Calculated properties

With r2SCAN, we obtain for hexagonal Sn3Ti5P in P63/mcm a width of hyperbolic range of 0.00 eV and a mean interband ε2 from 800 to 2500 nm of 33.

Calculations on Ho2OsGe2 in C2/m with r2SCAN yield a formation energy of -0.79 eV per atom.

With r2SCAN+rVV10, we obtain for monoclinic La4TeSeS2 in P2/m a band centre from the Fermi level (filled shells, Te 5p) of -3.80 eV, an electrons per atom (filled shells, Se 4p) of 4.5, a band centre from the Fermi level (filled shells, Se 4p) of -4.13 eV, an electrons per atom (filled shells, S 3p) of 4.4 and a band centre from the Fermi level (filled shells, S 3p) of -4.77 eV.

With r2SCAN, we obtain for tetragonal Ti5Ge2Bi in I4/mcm a permittivity at 633 nm (ε1) of 4.7 and a permittivity at 633 nm (ε2) of 18.